compound & system & theory & remark & E$_{IS}$ − E(DB⁰) − E(H$_2$S, gas) [eV] & E$_{TS}$ relative to neutral DB + H$_2$S(g) [eV] & final-state energy, E$_{FS}$, with the bare neutral dangling bond and H$_2$S in the gas phase as the energy zero [eV] \\
\hline
a Si dangling bond (backed by three O) near the interface of SiO2 on Si0.5Ge0.5(001) strained to Si & 3.6 Å into the amorphous SiO2 from interface 2, total charge 0, reaction: Si• + H2S → Si-SH + H & LC-ωPBE & one path at one site in one model; not checked against measurements & 0.14 & 0.42 & 0.21 \\